Simulation summary

* bare RuAl(110), C atom (in C8H12Pt; bonded to 3 H and Pt) of reacted Pt(MeCp)Me3 (split into C8H12Pt (on Al and Ru), CH3 (on Al and Ru) and H (on Ru)), coverage 1.00 per nm²: RPBE ΔSCF on r2SCAN+rVV10 geometries (remark: its lab check passed, but had no case like this; other products may be lower) binding energy E_b of the carbon 1s level with respect to the Fermi energy after calibration to one experimental line 283.37 eV
* clean (110) surface of molybdenum, C atom (in C2H6Al; bonded to 3 H and Al, and to Mo of the surface) of reacted AlMe2Cl (split into C2H6Al (on Mo) and Cl (on Mo)), at a coverage of 0.89/nm²: PBEsol ΔSCF on r2SCAN+rVV10 geometries (remark: its lab check passed, but had no case like this; other products may be lower) binding energy E_b of the carbon 1s level with respect to the Fermi energy after calibration to one experimental line 283.48 eV
* hydroxylated bixbyite In2O3(111), with 3.4 bridging OH per nm², C atom (in C2H5S; bonded to 2 H, C and S) of the adsorbed product of the step OH* + EtSH → SEt* + H2O, coverage 0.56 per nm²: PBEsol ΔSCF on r2SCAN+rVV10 geometries (remark: its lab check passed, but had no case like this; the product may have lower forms) C 1s binding energy (referenced to the vacuum level of the adsorbate-free surface, calibrated to one measured line) 289.63 eV
* clean (111) surface of copper, C atom (bonded to 2 O and C) of intact adsorbed CF3COOH, at a coverage of 1.14/nm²: r2SCAN ΔSCF on r2SCAN+rVV10 geometries (remark: its lab check passed, but had no case like this) binding energy E_b of the carbon 1s level with respect to the Fermi energy after calibration to one experimental line 287.81 eV
* clean β-Si₃N₄(0001) slab, C atom (in CH3; bonded to 3 H, and to Si of the surface; one of 3 alike) of reacted GaMe3 (split into Ga (on N) and 3 × CH3 (on Si)), at a coverage of 0.67/nm²: HSE06 ΔSCF on r2SCAN+rVV10 geometries (remark: its lab check passed, but had no case like this; the surface is metastable, as it has a lower form; other products may be lower) C 1s binding energy (referenced to the vacuum level of the adsorbate-free surface, calibrated to one measured line) 289.44 eV
* clean (110)-oriented NiAl surface, C atom (bonded to N and 2 C; 3.8 Å above the adsorbate-free surface's top heavy atom) of intact adsorbed benzotriazole, at a coverage of 1.08/nm²: r2SCAN ΔSCF on r2SCAN+rVV10 geometries (remark: its lab check passed, but had no case like this) binding energy E_b of the carbon 1s level with respect to the Fermi energy after calibration to one experimental line 286.38 eV
* NiSi(010) (clean surface, Pnma indexing, b = shortest axis), C atom (in CH2F; bonded to 2 H and F, and to Si of the surface) of reacted CH2F2 (split into CH2F (on Si) and F (on Si)), at a coverage of 0.89/nm²: r2SCAN ΔSCF on r2SCAN+rVV10 geometries (remark: its lab check passed, but had no case like this; the thin slab distorts; the surface is metastable, as it has a lower form; other products may be lower) binding energy E_b of the carbon 1s level with respect to the Fermi energy after calibration to one experimental line 285.47 eV
* amorphous SiO₂ surface at a coverage of 4.1 OH per nm², C atom (in C3H7ClSi; bonded to 2 H and 2 C) of the adsorbed product of the step O-H* + O-Si(nPr)Cl2* → (O)2Si(nPr)Cl* + HCl (earlier: Si(nPr)Cl3 binds at O-H and loses Cl as HCl), at a coverage of 0.69/nm²: r2SCAN ΔSCF on r2SCAN+rVV10 geometries (remark: its lab check passed, but had no case like this; one small patch, and a learned potential made the glass; the surface is metastable, as it has a lower form; the product may have lower forms) C 1s binding energy (referenced to the vacuum level of the adsorbate-free surface, calibrated to one measured line) 290.48 eV
* clean (110) surface of tungsten, C atom (bonded to 2 C, and to 3 W of the surface; one of 2 alike) of intact adsorbed 3-hexyne, at a coverage of 0.88/nm²: r2SCAN ΔSCF on r2SCAN+rVV10 geometries (remark: its lab check passed, but had no case like this) binding energy E_b of the carbon 1s level with respect to the Fermi energy after calibration to one experimental line 284.04 eV
* pristine monoclinic ZrO₂(1̄11), C atom (bonded to H, N and C; one of 2 alike) of intact adsorbed pyridine, at a coverage of 0.75/nm²: PBEsol ΔSCF on r2SCAN+rVV10 geometries (remark: its lab check passed, but had no case like this) C 1s binding energy (referenced to the vacuum level of the adsorbate-free surface, calibrated to one measured line) 291.30 eV
* (110) face of silicon whose topmost atoms each carry a single hydrogen atom, C atom (in C2H5; bonded to 3 H and C) of reacted C2H4 (turned into C2H5 (with H from the slab, on Si)), at a coverage of 0.80/nm²: r2SCAN ΔSCF on r2SCAN+rVV10 geometries (remark: other products may be lower) C 1s binding energy (referenced to the vacuum level of the adsorbate-free surface, calibrated to one measured line) 289.43 eV
* clean (111) surface of rhodium, C atom (in CO; bonded to O, and to 3 Rh of the surface; one of 2 alike) of reacted W(CO)6 (split into C4O4W (on Rh) and 2 × CO (on Rh)), at a coverage of 1.01/nm²: r2SCAN ΔSCF on r2SCAN+rVV10 geometries (remark: its lab check passed, but had no case like this; other products may be lower) binding energy E_b of the carbon 1s level with respect to the Fermi energy after calibration to one experimental line 285.23 eV
* clean (100)-oriented TiN surface, C atom (bonded to 2 H, C and Ga, and to Ti of the surface; one of 2 alike) of intact adsorbed GaEt3, at a coverage of 0.86/nm²: RPBE ΔSCF on r2SCAN+rVV10 geometries (remark: its lab check passed, but had no case like this; the hole is probably overscreened in this small cell) binding energy E_b of the carbon 1s level with respect to the Fermi energy after calibration to one experimental line 284.64 eV
* hydroxylated β-Ga₂O₃(010) surface with 5.8 terminal and 5.8 bridging OH groups per nm², C atom (in C9H24HfN3; bonded to 3 H and C; one of 3 alike) of the adsorbed product of the step O-H* + Hf(NEtMe)4 → O-Hf(NEtMe)3* + HNEtMe, at a coverage of 0.73/nm²: r2SCAN ΔSCF on r2SCAN+rVV10 geometries (remark: its lab check passed, but had no case like this; the product may have lower forms) C 1s binding energy (referenced to the vacuum level of the adsorbate-free surface, calibrated to one measured line) 289.31 eV
* bare Ru(0001), C atom (in C8H20N2Si; bonded to 3 H and C; C-C 1.53 Å; one of 3 alike) of reacted SiH2(NHtBu)2 (split into C8H21N2Si (on Ru) and H (on Ru)), coverage 0.63 per nm²: PBEsol ΔSCF on r2SCAN+rVV10 geometries (remark: its lab check passed, but had no case like this; other products may be lower; a charge-transfer final state, so the main line may lie higher) binding energy E_b of the carbon 1s level with respect to the Fermi energy after calibration to one experimental line 284.63 eV
* hydroxylated monoclinic HfO₂(1̄11) surface (2.3 terminal OH/nm², 2.3 bridging OH/nm²), C atom (bonded to H, 2 C and Ru; one of 9 alike) of intact adsorbed RuCp2, at a coverage of 0.76/nm²: HSE06 ΔSCF on r2SCAN+rVV10 geometries (remark: its lab check passed, but had no case like this) C 1s binding energy (referenced to the vacuum level of the adsorbate-free surface, calibrated to one measured line) 289.71 eV
* clean (111) surface of iridium, C atom (bonded to 3 H and C; C-C 1.53 Å) of intact adsorbed Ru(EtCp)2, at a coverage of 0.98/nm²: r2SCAN ΔSCF on r2SCAN+rVV10 geometries (remark: its lab check passed, but had no case like this; partly dissociated, with a bond stretched by over 18%; at best metastable, as a reacted form is lower; the hole is probably overscreened in this small cell; a charge-transfer final state, so the main line may lie higher) binding energy E_b of the carbon 1s level with respect to the Fermi energy after calibration to one experimental line 285.76 eV
* gaseous benzaldehyde, C atom (bonded to H, O and C), one molecule in free space: PBEsol ΔSCF on r2SCAN+rVV10 geometries C 1s BE (vs. E_vac, one-point calibration to experiment) 292.98 eV, XPS chemical shift of C 1s vs. C bonded to 4 H in CH₄(g) 2.14 eV
* Si-terminated bare CoSi₂(111) surface (outermost trilayer Si-Co-Si), C atom (bonded to O and 2 C, and to Co of the surface) of intact adsorbed hexafluoroacetylacetone (enol), at a coverage of 0.91/nm²: RPBE ΔSCF on r2SCAN+rVV10 geometries (remark: its lab check passed, but had no case like this) binding energy E_b of the carbon 1s level with respect to the Fermi energy after calibration to one experimental line 285.74 eV
* amorphous InGaZnO4 with 6.9 OH per nm², C atom (in C2H6Al; bonded to 3 H and Al; one of 2 alike) of the adsorbed product of the step O-H* + AlMe3 → O-AlMe2* + CH4, coverage 0.86 per nm²: r2SCAN ΔSCF on r2SCAN+rVV10 geometries (remark: its lab check passed, but had no case like this; one small patch, and a learned potential made the glass; the surface is metastable, as it has a lower form; the product may have lower forms) C 1s binding energy (referenced to the vacuum level of the adsorbate-free surface, calibrated to one measured line) 287.80 eV
* AlN (101̄0) face with all top aluminum sites singly occupied by NH₂ and all top nitrogen sites singly occupied by hydrogen, C atom (in C9H24HfN3; bonded to 3 H and N; one of 3 alike) of the adsorbed product of the step N-H* + Hf(NEtMe)4 → N-Hf(NEtMe)3* + HNEtMe, at a coverage of 1.08/nm²: HSE06 ΔSCF on r2SCAN+rVV10 geometries (remark: its lab check passed, but had no case like this; the product may have lower forms) C 1s binding energy (referenced to the vacuum level of the adsorbate-free surface, calibrated to one measured line) 289.23 eV
* pristine (001) facet of C54-type TiSi₂, C atom (bonded to 3 H and Al, and to Ti of the surface; one of 2 alike) of intact adsorbed AlMe2(OiPr), at a coverage of 0.64/nm²: r2SCAN ΔSCF on r2SCAN+rVV10 geometries (remark: its lab check passed, but had no case like this; the thin slab distorts; the surface is metastable, as it has a lower form; a bond of the surface opens) binding energy E_b of the carbon 1s level with respect to the Fermi energy after calibration to one experimental line 284.07 eV
* gaseous ethoxytrimethylsilane (SiMe3(OEt)), C atom (bonded to 2 H, O and C), one molecule in free space: PBEsol ΔSCF on r2SCAN+rVV10 geometries C 1s BE (vs. E_vac, one-point calibration to experiment) 292.02 eV, XPS chemical shift of C 1s vs. C bonded to 4 H in CH₄(g) 1.18 eV
* pristine Si₀.₅Ge₀.₅(100) with buckled dimers in a p(2×2) arrangement, C atom (in C3H9Si; bonded to 3 H and Si; one of 3 alike) of reacted SiMe3Cl (split into C3H9Si (on Ge) and Cl (on Si)), at a coverage of 0.82/nm²: HSE06 ΔSCF on r2SCAN+rVV10 geometries (remark: its lab check passed, but had no case like this; one random arrangement of the alloy; other products may be lower) C 1s binding energy (referenced to the vacuum level of the adsorbate-free surface, calibrated to one measured line) 288.95 eV